First-principles data

4H-SiC, interstitial Al, 4H, q = +1, without phonon-carrier scattering, n_def = 1×10²⁰ cm⁻³; PBEsol (partly with r²SCAN force constants) + T-matrix and Boltzmann transport (remark: the same calculation in r2SCAN missed its lab check on dopants that give free carriers; the defect's scattering is probably a little low; from a small supercell, whose images affect the defect strongly); mode-averaged phonon-defect scattering rate at ν = 2 THz 0.48 ns⁻¹; mode-averaged phonon-defect scattering rate at ν = 3 THz 3.6 ns⁻¹; mode-averaged phonon-defect scattering rate at ν = 4 THz 34 ns⁻¹; mode-averaged phonon-defect scattering rate at ν = 6 THz 74 ns⁻¹; mode-averaged phonon-defect scattering rate at ν = 8 THz 150 ns⁻¹; mode-averaged phonon-defect scattering rate at ν = 12 THz 180 ns⁻¹
bixbyite In2O3 (Ia-3), Li-on-In substitution, C2-symmetric In site, q = +1, 1 unpaired electron(s), no free-carrier scattering, 1×10²⁰ cm⁻³; HSE06 (partly with r²SCAN force constants) + T-matrix and Boltzmann transport (remark: the same calculation in r2SCAN missed its lab check on dopants that give free carriers; the defect's scattering is probably a little low; leaves out scattering by the defect's spin or reorientation; rough, as an atom is too loosely held to be harmonic); mode-averaged phonon-defect scattering rate at ν = 0.5 THz 0.12 ns⁻¹; mode-averaged phonon-defect scattering rate at ν = 1 THz 2.0 ns⁻¹; mode-averaged phonon-defect scattering rate at ν = 1.5 THz 11 ns⁻¹; mode-averaged phonon-defect scattering rate at ν = 2 THz 36 ns⁻¹; mode-averaged phonon-defect scattering rate at ν = 3 THz 110 ns⁻¹; mode-averaged phonon-defect scattering rate at ν = 4 THz 130 ns⁻¹